First-principles data

| compound | symmetry | system | functional | remark | result |
|---|---|---|---|---|---|
| Pt (111), bare | - | H2O adsorbed on a full inhibitor layer of (dimethylamino)trimethylsilane (bound by SiMe3(NMe2) → SiC5H14N* + ½ H2; 1.8 per nm²), A = 1.67 nm² per cell | transition-state theory on r2SCAN+rVV10 | this method missed its lab check on layers' densities and losses | kB T² d ln k_des/dT for molecular desorption at 250 °C 0.33 eV; log10 A (s⁻¹), molecular desorption, 250 °C 14.9; log10 of the molecular desorption rate constant in s⁻¹ at 150 °C 11.0; log10 of the molecular desorption rate constant in s⁻¹ at 250 °C 11.8; log10 of the molecular desorption rate constant in s⁻¹ at 350 °C 12.3; log10 of the molecular desorption rate constant in s⁻¹ at 450 °C 12.6 |
| WCl6 adsorbed on the amorphous Al2O3 surface carrying 7.2 OH per square nanometre | - | molecular adsorbate, areal density 0.90 nm⁻² | rev-vdW-DF2//r2SCAN+rVV10 | not checked against measurements; one small patch, and a learned potential made the glass; the surface is metastable, as it has a lower form; a bond of the surface opens | electronic adsorption energy ΔE_ads, exothermic negative -0.69 eV |
| wurtzite AlN with Mg on 8.33% of the cation sites and Zr on 8.33% of the cation sites | - | (0001) film at +1% biaxial strain, one quasi-random Al40Mg4Zr4N48 cell | DFT (LDA) | not checked against measurements | lattice parameter a 3.190 Å; lattice constant c 4.921 Å |
| gas-phase reaction ZnCl(iPr-amd) → ZnCl + iPr-amd | - | iPr-amd: N,N'-diisopropylacetamidinato | a collision-limit estimate on ωB97M(2)//PBE0-D3(BJ) | not checked against measurements | upper-limit estimate of log10(k∞ / s⁻¹) at T = 200 °C -22.9; upper-limit estimate of log10(k∞ / s⁻¹) at T = 300 °C -15.6; upper-limit estimate of log10(k∞ / s⁻¹) at T = 400 °C -10.4 |
| AlN(10-10) terminated by Al–NH2 and N–H groups (one per surface Al and N, respectively) | - | reaction N-AlMe(OiPr)* + N → N-Al(OiPr)(CH2)* + NH (hydrogen abstraction by a radical; following N-H* + AlMe2(OiPr) → N-AlMe(OiPr)* + CH4; the grafted Al is bonded to one N and one NH2 of the surface), in-plane supercell area of 0.93 nm² | r2SCAN+rVV10 | not checked against measurements | ΔE from infinitely separated reactants to infinitely separated products 0.69 eV; pre-desorption reaction energy E_rxn (vs. separated reactants) 0.48 eV; desorption energy of the gas-phase product 0.21 eV |
| reaction AlH3(N(CH3)3)* → AlH2(N(CH3)3)* + H* on Al/Ni-terminated NiAl(110) precovered with 8.5 CO per nm² | - | in-plane cell area 0.94 nm² | optB88-vdW//rev-vdW-DF2 | the same calculation in rev-vdW-DF2 missed its lab check on clean surfaces' barriers; the saddle has no imaginary mode on a rigid slab; the layer rearranges into a higher form than its reference, and a lower one may exist | transition-state energy relative to the adsorbed reactant 0.17 eV; apparent activation energy relative to the gas-phase reactant -0.75 eV; TS energy shift, covered minus clean surface, gas-referenced 0.97 eV |
| oxygen interstitial in melt-quenched amorphous InGaZnO4 (3 K/ps) | - | at a site where it rests at charge 0 as a peroxide ion, with O bonded to Ga at 2.04 Å, Zn at 2.13 Å, In at 2.27 Å, and O bonded to In at 2.16 Å, In at 2.20 Å | DFT-HSE06 | a learned potential made the glass; not checked against measurements, and a related check on crystals missed; one site in one model; includes a lasting rearrangement of the glass | (2-/0) transition level above the valence band 1.74 eV |
| Ru (0001), bare | - | reaction RuO4 → RuO3* + O* at a full inhibitor layer of acetylacetone (enol) (bound by Hacac → C5H7O2* + ½ H2; 2.5 per nm²), A = 1.57 nm² per cell | r2SCAN+rVV10 | the inhibitors move aside, over an unknown barrier | shorter forming-or-breaking Ru-O distance at the TS 1.99 Å; reacting Ru-O distance at the transition state (longer of two) 2.54 Å |
| monoclinic YAl3N4 | No. 8 | Ru replacing Al, ordered alloy, Wyckoff position 2a, coordinated by 4 N at an average distance of 1.95 Å | r2SCAN with HSE06 band edges | such peaks were too low in GaN | luminescence peak if a centre of charge 0 captures a hole radiatively 1.32 eV |
| perovskite-phase BaTiO3 | - | orthorhombic Amm2 film, (001) epitaxy, isotropic in-plane strain +2%, pseudocubic b ≥ a | PBEsol on r2SCAN+rVV10 geometries | this method missed its lab check | ion-clamped dielectric constant in the a direction 5.51; clamped-ion permittivity along the b axis 5.51; optical permittivity ε∞ along c 6.13 |
| diamond cubic Si | Fd-3m | Sb on Si's site next to a vacancy of Si, net spin 0 μB at charge +1 and 1 μB at charge 0 | DD-r2SCAN | the spin is unsure; such values missed their lab check | free-to-bound emission linewidth at 0 K (electron capture in charge state +1) 0.11 eV |
| RuAl(110) (clean surface) | - | C atom (bonded to 2 H and C, and to Ru of the surface) of intact adsorbed GaEt3, adsorbed at a surface density of 1.00 × 10¹⁴ per cm² | RPBE ΔSCF on r2SCAN+rVV10 geometries | its lab check passed, but had no case like this; partly dissociated, with a bond stretched by over 18%; at best metastable, as a reacted form is lower | C 1s core-electron binding energy (CEBE) from EF on a scale anchored to one measured line 283.86 eV |
| reaction chd* → cyclo[CH2CHCHCHCHCH]* + H* on Mo(110) precovered with 10.7 H per nm² | - | 1.12 nm² cell, chd: 1,3-cyclohexadiene | optB88-vdW//rev-vdW-DF2 | the same calculation in rev-vdW-DF2 missed its lab check on clean surfaces' barriers | transition-state energy relative to the adsorbed reactant 0.24 eV; TS energy shift, covered minus clean surface, gas-referenced 0.30 eV |
| trilayer with MoS2 outer layers and a WS2 middle layer, arranged AbA CaC AcA starting from the lowest layer | - | site order bottom to top, uppercase = anion, coherently strained layers | DFT (LDA) | not checked against measurements | valence-band maximum (VBM) vs. vacuum above the slab -5.416 eV; conduction band edge Ec relative to the vacuum level on the upper side -4.438 eV |
| α-quartz silica | No. 154 | F replacing O paired with C replacing Si, most favourable atomic arrangement for each defect charge | DFT-r2SCAN | its two charges lie on unlike sites or axes; not checked against measurements | (0/+) donor level above the valence band 4.17 eV; pressure coefficient of the energy separation from the VBM up to the (+1/0) level 86 meV/GPa; pressure coefficient of the depth of the (+1/0) charge transition level below the conduction band edge 7 meV/GPa |
| aqueous conversion of [Ni(CO3)(H2O)4] (distorted octahedral, triplet, ligand bound by 2 O) to [Ni(CO3)(H2O)5] (octahedral, triplet, ligand bound by 1 O) | - | balanced by liquid water; ligand, in any protonation state: carbonate | ωB97M-V/SMD//B3LYP-D4 with no outer waters | not checked against measurements | standard Gibbs energy change (ΔG°, 25 °C) 12.1 kJ mol⁻¹ |
| gas-phase reaction As(SiH3)3 → As(SiH3)2 + SiH3 | - | - | a collision-limit estimate on ωB97M-V//PBE0-D3(BJ) | not checked against measurements | upper-limit estimate of log10(k∞ / s⁻¹) at T = 200 °C -12.4; upper-limit estimate of log10(k∞ / s⁻¹) at T = 300 °C -7.0; upper-limit estimate of log10(k∞ / s⁻¹) at T = 400 °C -3.2 |
| protolytic elimination of HCl from SiHCl3 + HN(CH3)2 to form SiHCl2N(CH3)2 in the gas phase | - | - | PBE0-D3(BJ)//ωB97X-D3(BJ) | the same calculation in ωB97M-V missed its lab check on activation energies; the saddle lies below the separated products | H(TS) − H(separated reactants) at 298 K on the singlet (S = 0) surface 7.7 kJ mol⁻¹ |
| aqueous oxidation of the Si-Si bond of SiH(OSiH3)(SiH3)-SiH3 (a cluster model of silicon's native oxide) by H2O2 | - | microsolvated by 3 additional H2O, c(etchant) = 1 mol/L, oxidation in multiple steps | ωB97M-V/C-PCM//B3LYP-D4 | this method missed its lab check; in ωB97M-V/SMD it lies below a neighboring minimum, so is no barrier from that side | first transition-state Gibbs energy referenced to infinitely separated reactants (silicon–oxygen bond formation and 2 hydrogen transfers, 25 °C) 81.8 kJ mol⁻¹ |
| zinc-blende AlP | F-43m | O on P's site, charge -1, O relaxed off the site, no free-carrier scattering, 1e20 defects/cm³ | PBEsol (partly with r2SCAN force constants) + T-matrix and Boltzmann transport | the same calculation in r2SCAN missed its lab check on dopants that give free carriers; the defect's scattering is probably a little low | average defect scattering rate of 1 THz phonons from the force-constant difference alone 0.27 ns⁻¹; average defect scattering rate of 1.5 THz phonons from the force-constant difference alone 1.8 ns⁻¹; average defect scattering rate of 2 THz phonons from the force-constant difference alone 9.2 ns⁻¹; average defect scattering rate of 3 THz phonons from the force-constant difference alone 90 ns⁻¹; average defect scattering rate of 4 THz phonons from the force-constant difference alone 110 ns⁻¹; average defect scattering rate of 6 THz phonons from the force-constant difference alone 160 ns⁻¹ |
| beta-gallium oxide | - | C replacing O, threefold (two tetrahedral Ga neighbors) O site, charge +4, C relaxed off the site, like an interstitial beside a vacancy, no free-carrier scattering, 1e20 defects/cm³, 300 K, relaxation-time approximation | HSE06 (partly with r2SCAN force constants) + T-matrix and Boltzmann transport | the same calculation in r2SCAN missed its lab check on dopants that give free carriers; the defect's scattering is probably a little low; rough, as an atom is too loosely held to be harmonic | vibrational frequency below which modes carry 50% of the phonon heat flux 2.3 THz; phonon mean free path (MFP) at which cumulative κ reaches 50% of the total 19 nm |
| freestanding (110)-oriented ZrO2 thin film 7 cation layers thick, cut from the ferroelectric orthorhombic Pca2_1 phase | - | c as the polar axis, unpassivated | r2SCAN+rVV10 | not checked against measurements | average bond length of 2-fold coordinated O at the surface with the higher vacuum level 2.03 Å; average net Bader charge of O with 2 cation neighbors at the face with the higher E_vac -1.28 e; average bond length of 3-fold coordinated O at the surface with the higher vacuum level 2.15 Å; average net Bader charge of O with 3 cation neighbors at the face with the higher E_vac -1.33 e |
| monoclinic hafnium oxide | No. 14 | N replacing O, at the O site with 4 Hf neighbors (average distance 2.20 Å), spin moment 1 μB in the 0 charge state and 0 μB in the -1 charge state, with the 0 charge state in a metastable structure | DFT-r2SCAN | one charge is never the lowest (negative U); the host also self-traps holes; from an extrapolated curve; such barriers missed their lab check, and real ones can be far lower | classical hole trapping barrier from configuration-coordinate potential energy curves, defect charge -1 before capture 0.01 eV; ΔEb for h⁺ capture (Marcus), initial charge state -1 0.02 eV |
| IrO(CH2CHCH2) adsorbed on the Ir(111) surface | - | - | r2SCAN+rVV10//rev-vdW-DF2 | the same calculation in rev-vdW-DF2 missed its lab check | formation energy relative to Ir(s), CH4(g), H2O(g) and H2(g) 3.74 eV |